Computed values

chlorinated monoclinic-phase HfO2(-111), 2.3 nm⁻² terminal Cl plus 6.9 nm⁻² bridging Cl, one impact of a neutral 15 eV Ar atom, incident along the normal, aimed at a point 0.1 Å from the highest Hf atom, on a line that passes 0.10 Å from Hf at the top and 1.27 Å from O 1.5 Å below the top, slab at 0 K
functional: r2SCAN molecular dynamics
remark: not checked against measurements; one trajectory, not a mean
N_broken (slab bonds, final): 0.00

single WSe2 sheet, one impact of a neutral 25 eV Ar atom, incident along the normal, aimed at a point 0.1 Å from the highest W atom, on a line that passes 1.84 Å from Se at the top and 1.87 Å from Se at the top, slab at 0 K
functional: r2SCAN molecular dynamics
remark: not checked against measurements; one trajectory, not a mean
N_broken (slab bonds, final): 0.00